Computed values

| Crystal | Symmetry | System | Theory | Result |
|---|---|---|---|---|
| GeHfNbSi | Pmm2, #25 | in the unit cell of TiNbSiGe | DFT-PBEsol | mean distance to the nearest neighbour 2.575 Å; mean distance from the Hf site to its 11 nearest neighbours 2.812 Å |
| CGa₂Mn₆N | P4/mmm, #123 | -2.25% uniaxial deformation along [001], cell otherwise fixed | DFT-PBE | mean distance to the nearest neighbour 2.024 Å; shortest distance from Mn to its first shell of neighbours 1.839 Å; longest distance from Mn to its first shell of neighbours 1.895 Å |
| AsCrPt | P6̄2m, #189 | in the unit cell of CrNiAs | DFT-PBE | mean distance to the nearest neighbour 2.392 Å; mean distance from the Pt site to its 4 nearest neighbours 2.381 Å |
| HfVB2 | Pmn21 | +0.75% shear strain between [001] and [010] | DFT-PBEsol | mean distance to the nearest neighbour 2.070 Å; shortest distance from V to its first shell of neighbours 2.239 Å; longest distance from V to its first shell of neighbours 2.306 Å |
| GaTe | - | sheet, -1.2% biaxial strain in its plane | DFT-PBEsol | mean distance to the nearest neighbour 2.536 Å; height between the outermost atoms 5.014 Å; shortest distance from Ga to its first shell of neighbours 2.423 Å; longest distance from Ga to its first shell of neighbours 2.649 Å |
| Mg3CdZn2S6 | P3m1 | on the lattice of Mg3CdZn2Se6 | DFT-PBE | mean distance to the nearest neighbour 2.538 Å; mean distance from the S site to its 4 nearest neighbours 2.575 Å |
| MnZn2Te3 | Cm | +1.6% uniaxial strain along [100], other dimensions held | DFT-PBE | mean distance to the nearest neighbour 2.693 Å; shortest distance from Te to its first shell of neighbours 2.685 Å; longest distance from Te to its first shell of neighbours 2.733 Å |
| rutile magnesium fluoride | P4₂/mnm, #136 | in the unit cell of FeF₂ | DFT-PBEsol | mean distance to the nearest neighbour 2.003 Å; mean distance from the Mg site to its 6 nearest neighbours 2.059 Å |
| beta-B₂HfO₅ | - | +6.75% [001]/[010] shear strain | DFT-PBE | mean distance to the nearest neighbour 1.537 Å; shortest distance from O to its first shell of neighbours 1.427 Å; longest distance from O to its first shell of neighbours 1.560 Å |
| rock salt niobium carbide | - | ε_biax = +2.4% in the (001) plane, all other strains zero | DFT-PBEsol | mean distance to the nearest neighbour 2.224 Å; shortest distance from Nb to its first shell of neighbours 2.224 Å; longest distance from Nb to its first shell of neighbours 2.277 Å |
| NaLiBa6N2 | P-6m2 | +3% biaxial strain in the (0001) plane, other dimensions held | DFT-PBEsol | mean distance to the nearest neighbour 3.025 Å; shortest distance from Na to its first shell of neighbours 4.266 Å; longest distance from Na to its first shell of neighbours 4.426 Å |
| ordered CsSnCl₁.₅Br₁.₅ | P4̄m2, #115 | +3.6% uniaxial deformation along [100], cell otherwise fixed | DFT-PBE | mean distance to the nearest neighbour 3.128 Å; shortest distance from Cs to its first shell of neighbours 4.000 Å; longest distance from Cs to its first shell of neighbours 4.262 Å |